Zr4NbGa3 (I4/mcm), (101) surface, 7.0 Å film
functional: r2SCAN meta-GGA
surface energy: 1.91 J/m²

HfZrRuCo (F-43m), (110) surface, 4.5 Å film
functional: r2SCAN+SOC
surface energy: 2.05 J/m²